Computed values

| Crystal | Space group | Case | Functional | Remark | Axial ⁹¹Zr hyperfine coupling b (A∥ = a + 2b) [MHz] |
|---|---|---|---|---|---|
| m-O2Zr | - | titanium–vacancy defect pair (Ti(Zr)–V(O)), charge +1, spin 1/2, on the O site with 3 Zr at a mean 2.09 Å, about C1 symmetry, nucleus: Zr with 7 O at 2.07 to 2.31 Å, 3.34 Å from the atom with the most spin | DD-PBE0 on HSE06 geometries | hardly checked against measurements for such a metal; the isotropic part lacks core polarization | -0.46 |
| ordered Hf0.5Zr0.5O2 | No. 7 | carbon–lanthanum defect pair (C(O)–La(Zr)), polar orthorhombic phase, Hf and Zr in alternate (001) planes, charge 0, spin 1/2, on the O site with 1 Hf and 2 Zr at a mean 2.11 Å, about C1 symmetry, nucleus: Zr with 7 O at 2.00 to 2.45 Å and 1 C at 2.18 Å, 2.18 Å from the atom with the most spin | DD-PBE0 on HSE06 geometries | the isotropic part lacks core polarization | -4.21 |